First-principles data

gas-phase reaction Ru(OAc)2 → Ru(OAc) + OAc
functional: a collision-limit estimate on r2SCAN-D4//PBE0-D3(BJ)
remark: not checked against measurements
log10(k∞,max/s⁻¹) at 200 °C: -27.9
log10(k∞,max/s⁻¹) at 300 °C: -19.4
log10(k∞,max/s⁻¹) at 400 °C: -13.5

the gas-phase reaction CdBr → Cd + Br
functional: a collision-limit estimate on r2SCAN-D4//PBE0-D3(BJ)
remark: not checked against measurements
log10(k∞,max/s⁻¹) at 200 °C: -4.8
log10(k∞,max/s⁻¹) at 300 °C: -1.6
log10(k∞,max/s⁻¹) at 400 °C: 0.7

gas-phase reaction In(triaz) → In + triaz, triaz: 1,3-diisopropyltriazenido
functional: a collision-limit estimate on ωB97M(2)//PBE0-D3(BJ)
remark: not checked against measurements; spin-orbit coupling is treated only roughly
log10(k∞,max/s⁻¹) at 200 °C: -17.4
log10(k∞,max/s⁻¹) at 300 °C: -11.4
log10(k∞,max/s⁻¹) at 400 °C: -7.2

the gas-phase reaction Ni(nacnac)2 → Ni(nacnac) + nacnac, nacnac: N,N'-dimethyl-2,4-pentanediiminato
functional: a collision-limit estimate on r2SCAN-D4//PBE0-D3(BJ)
remark: not checked against measurements
log10(k∞,max/s⁻¹) at 200 °C: -19.4
log10(k∞,max/s⁻¹) at 300 °C: -12.4
log10(k∞,max/s⁻¹) at 400 °C: -7.4